PET-OMAD-S (machine-learned potential) predicts that trigonal CdHgZn<sub>2</sub>Se<sub>4</sub> (cadmium mercury zinc selenide) (space group P3m1) (+3% biaxial strain in the (0001) plane, other dimensions held) has an energy relative to the unstrained cell of 16.17 meV/atom and a mean in-plane stress, positive in tension of 3.187 GPa.
SevenNet-l3i5 (machine-learned potential) gives a 2D sheet of CrCl<sub>3</sub> (chromium chloride) (+3% biaxial strain in its plane) an energy relative to the unstrained cell of 10.96 meV/atom and a mean in-plane stress, positive in tension of 1.423 N/m.
DFT-PBEsol gives orthorhombic AuSi<sub>2</sub>N<sub>3</sub> (space group Cmc2<sub>1</sub>) (+2.4% biaxial strain in the (100) plane) an energy relative to the unstrained cell of 11.27 meV/atom and a mean in-plane stress, positive in tension of 7.170 GPa.
PBEsol+D3(BJ) predicts that B1 AlN (-1% biaxial strain in the (001) plane) has an energy relative to the unstrained cell of 3.202 meV/atom and a mean in-plane stress, positive in tension of -5.851 GPa.
EAM (force field) predicts that orthorhombic intermetallic W<sub>2</sub>Mo (space group Fmmm) (+1.5% uniaxial strain along [010]) has an energy relative to the unstrained cell of 4.122 meV/atom and a uniaxial stress, positive in tension of 5.571 GPa.
MACE-MPA-0 (machine-learned potential) gives monoclinic BaPbSn<sub>2</sub>S<sub>4</sub> (barium lead tin sulfide) (space group C2/m) (+0.5% biaxial strain in the (010) plane) an energy relative to the unstrained cell of 0.250 meV/atom and a mean in-plane stress, positive in tension of 0.284 GPa.
RPBE+D3 gives tetragonal KNaH<sub>2</sub> (potassium sodium hydride) (space group P4/mmm) (+3% shear strain between [110] and [001]) an energy relative to the unstrained cell of 0.715 meV/atom and a shear stress of 0.410 GPa.
rigid-ion Morse (force field) predicts that monoclinic GeSi<sub>2</sub>O<sub>6</sub> (space group C2) (-1.6% uniaxial strain along [001]) has an energy relative to the unstrained cell of 0.853 meV/atom and a uniaxial stress, positive in tension of -1.240 GPa.
MACE-MPA-0 (machine-learned potential) predicts that trigonal InGaSb<sub>2</sub> (indium gallium antimonide) (space group P3m1) (-3.6% biaxial strain in the (10-10) plane) has an energy relative to the unstrained cell of 22.30 meV/atom and a mean in-plane stress, positive in tension of -3.068 GPa.
DFT-PBEsol gives orthorhombic BaTiO<sub>2</sub>S (space group Pmm2) (-2.4% biaxial strain in the (010) plane, other dimensions held) an energy relative to the unstrained cell of 13.77 meV/atom and a mean in-plane stress, positive in tension of -5.581 GPa.
DFT (LDA) predicts that trigonal Mo<sub>2</sub>S<sub>2</sub>SeTe (space group P3m1) (+3% biaxial strain in the (0001) plane, other dimensions held) has an energy relative to the unstrained cell of 26.39 meV/atom and a mean in-plane stress, positive in tension of 6.905 GPa.
CHGNet 0.3.0 (machine-learned potential) predicts that cubic CuRh<sub>2</sub>Se<sub>4</sub> (copper rhodium selenide) (space group Fd-3m) (-1% biaxial strain in the (110) plane) has an energy relative to the unstrained cell of 0.581 meV/atom and a mean in-plane stress, positive in tension of -0.521 GPa.
MACE-MPA-0 (machine-learned potential) predicts that alpha-Si<sub>3</sub>N<sub>4</sub> (space group P31c) (-1% biaxial strain in the (11-20) plane) has an energy relative to the unstrained cell of 3.124 meV/atom and a mean in-plane stress, positive in tension of -4.748 GPa.
PET-OMat-S (machine-learned potential) predicts that hexagonal Ag<sub>2</sub>GaAlO<sub>4</sub> (silver gallium aluminum oxide) (space group P-6m2) (+0.8% biaxial strain in the (10-10) plane) has an energy relative to the unstrained cell of 1.590 meV/atom and a mean in-plane stress, positive in tension of 2.649 GPa.
PBE+D3(BJ) predicts that monoclinic SnPtS<sub>4</sub> (tin platinum sulfide) (space group P2/m) (-0.5% biaxial strain in the (100) plane) has an energy relative to the unstrained cell of 0.550 meV/atom and a mean in-plane stress, positive in tension of -0.878 GPa.
rigid-ion Morse (force field) gives tetragonal GeSiO<sub>4</sub> (space group P-42<sub>1</sub>m) (+2.4% biaxial strain in the (100) plane, other dimensions held) an energy relative to the unstrained cell of 22.03 meV/atom and a mean in-plane stress, positive in tension of 15.70 GPa.
PW91 gives tetragonal NaBiTi<sub>2</sub>O<sub>6</sub> (sodium bismuth titanium oxide) (space group P4mm) (+1.5% biaxial strain in the (001) plane) an energy relative to the unstrained cell of 1.672 meV/atom and a mean in-plane stress, positive in tension of 1.484 GPa.
PET-OMat-S (machine-learned potential) gives a 2D sheet of SbP (+3% biaxial strain in its plane) an energy relative to the unstrained cell of 12.89 meV/atom and a mean in-plane stress, positive in tension of 1.325 N/m.
DFT-PBEsol gives alpha-CsPbBr<sub>3</sub> (+3.6% shear strain between [001] and [110]) an energy relative to the unstrained cell of 0.652 meV/atom and a shear stress of 0.143 GPa.
DFT-PBE predicts that rhombohedral InGaZnO<sub>4</sub> (indium gallium zinc oxide) (space group R3m) (-0.5% uniaxial strain along [11-20]) has an energy relative to the unstrained cell of 0.169 meV/atom and a uniaxial stress, positive in tension of -0.747 GPa.
DFT-PBEsol predicts that trigonal InGa<sub>3</sub>Al<sub>2</sub>As<sub>6</sub> (indium gallium aluminum arsenide) (space group P3m1) (+1% biaxial strain in the (11-20) plane, other dimensions held) has an energy relative to the unstrained cell of 2.234 meV/atom and a mean in-plane stress, positive in tension of 1.582 GPa.
DFT-PBEsol predicts that hexagonal NaScF<sub>4</sub> (sodium scandium fluoride) (space group P-6) (+1% biaxial strain in the (11-20) plane) has an energy relative to the unstrained cell of 0.938 meV/atom and a mean in-plane stress, positive in tension of 1.463 GPa.
PET-OMat-S (machine-learned potential) gives monoclinic SnWO<sub>5</sub> (tin tungsten oxide) (space group Pm) (+1.5% biaxial strain in the (010) plane) an energy relative to the unstrained cell of 6.480 meV/atom and a mean in-plane stress, positive in tension of 4.692 GPa.
DFT-PBE predicts that monoclinic InGa<sub>2</sub>AlO<sub>6</sub> (indium gallium aluminum oxide) (space group Cm) (+1% biaxial strain in the (001) plane) has an energy relative to the unstrained cell of 1.919 meV/atom and a mean in-plane stress, positive in tension of 2.918 GPa.
DFT-PBEsol gives rhombohedral C<sub>3</sub>Si<sub>2</sub> (space group R3m) (-3% biaxial strain in the (11-20) plane) an energy relative to the unstrained cell of 32.56 meV/atom and a mean in-plane stress, positive in tension of -18.47 GPa.
DFT (r2SCAN) predicts that cubic intermetallic TaRu<sub>3</sub> (space group Pm-3m) (+1.5% uniaxial strain along [110]) (remark: doubtful: the k-mesh, or the interpolation on it, may be too coarse) has an energy relative to the unstrained cell of 3.330 meV/atom and a uniaxial stress, positive in tension of 5.138 GPa.
DFT-PBE predicts that trigonal Tl<sub>2</sub>LiInCl<sub>6</sub> (thallium lithium indium chloride) (space group P-3m1) (+1% uniaxial strain along [0001]) has an energy relative to the unstrained cell of 0.114 meV/atom and a uniaxial stress, positive in tension of 0.252 GPa.
PET-OMat-S (machine-learned potential) gives NaBaZrBiO6 (space group F-43m) (+0.5% biaxial strain in the (001) plane) an energy relative to the unstrained cell of 0.691 meV/atom and a mean in-plane stress, positive in tension of 1.470 GPa.
DFT (LDA) predicts that hexagonal-diamond Ge (space group P6<sub>3</sub>/mmc) (-1% uniaxial strain along [11-20]) has an energy relative to the unstrained cell of 0.950 meV/atom and a uniaxial stress, positive in tension of -1.438 GPa.
DFT-PBE predicts that monoclinic Pb<sub>6</sub>OTe<sub>5</sub> (space group C2/m) (-1.2% biaxial strain in the (001) plane) has an energy relative to the unstrained cell of 1.348 meV/atom and a mean in-plane stress, positive in tension of -0.557 GPa.
PET-OMat-S (machine-learned potential) gives YSc2InN4 (space group I-4m2) (-0.8% uniaxial strain along [110]) an energy relative to the unstrained cell of 0.710 meV/atom and a uniaxial stress, positive in tension of -2.255 GPa.
PET-OMat-S (machine-learned potential) gives chalcopyrite CuInSe<sub>2</sub> (space group I-42d) (+2% biaxial strain in the (001) plane, other dimensions held) an energy relative to the unstrained cell of 6.884 meV/atom and a mean in-plane stress, positive in tension of 2.076 GPa.